DFT-HSE06 gives Ge_Si–V_N in beta-silicon nitride in P6₃/m (on the N site with 3 Si neighbours at a mean 1.74 Å, net spin 1 μB at charge -2 and 0 μB at charge -3, in a metastable form at charge -3) a ΔQ in the one-dimensional configuration coordinate diagram (-2/-3) of 2.31 amu^½ Å and a max. atomic displacement, -2/-3 of 0.23 Å.
HISS gives Sn_Hf–V_O in monoclinic hafnium oxide in P2₁/c (on the O site with 3 Hf neighbours at a mean 2.08 Å, net spin 0 μB at charge +2 and 1 μB at charge +1, in a metastable form at charge +2) (remark: one charge is never the lowest (negative U)) a ΔQ in the one-dimensional configuration coordinate diagram (+2/+1) of 3.78 amu^½ Å and a max. atomic displacement, +2/+1 of 0.26 Å.
DFT-r2SCAN predicts that As_Si–V_O in alpha-quartz silica in P3₂21 (net spin 1 μB at charge 0 and 0 μB at charge -1) has a ΔQ in the one-dimensional configuration coordinate diagram (0/-1) of 4.37 amu^½ Å and a max. atomic displacement, 0/-1 of 0.37 Å.
DFT-HSE06 gives Be on C's site in C in Fd-3m (net spin 1 μB at charge -1 and 0 μB at charge -2) a ΔQ in the one-dimensional configuration coordinate diagram (-1/-2) of 0.46 amu^½ Å and a max. atomic displacement, -1/-2 of 0.10 Å.
DFT-HSE06 gives oxygen vacancy near the Si₂N₂O/Si(001) interface (2.3 Å into the amorphous Si2N2O from interface 2, at a site bonded to 2 Si) (remark: one site in one model; one charge is only metastable; includes a wider rearrangement of the stack; this method missed its lab check; includes rebonding) a ΔQ = (Σ m_i ΔR_i²)^½ between charge states +2 and +1 of 4.6 amu^½ Å.
HISS gives V_Ga in alpha-gallium nitride (net spin 0 μB at charge +1 and 1 μB at charge 0, in a metastable form at charge 0) (remark: the spin is unsure; may be a broken-symmetry spin state) a ΔQ in the one-dimensional configuration coordinate diagram (+1/0) of 1.94 amu^½ Å and a max. atomic displacement, +1/0 of 0.17 Å.
DFT-HSE06 predicts that interstitial Re in diamond cubic Si in Fd-3m (net spin 1 μB at charge 0 and 2 μB at charge -1) (remark: the spin is unsure) has a ΔQ in the one-dimensional configuration coordinate diagram (0/-1) of 0.46 amu^½ Å and a max. atomic displacement, 0/-1 of 0.02 Å.
DFT-HSE06 gives P on C's site next to a vacancy of Si in 4H-SiC in P63mc (on the hexagonal site of Si and the quasi-cubic site of C, net spin 0 μB at charge -1 and 1 μB at charge -2, in a metastable form at charge -2) (remark: the same atoms are lower as another defect) a ΔQ in the one-dimensional configuration coordinate diagram (-1/-2) of 2.12 amu^½ Å and a max. atomic displacement, -1/-2 of 0.29 Å.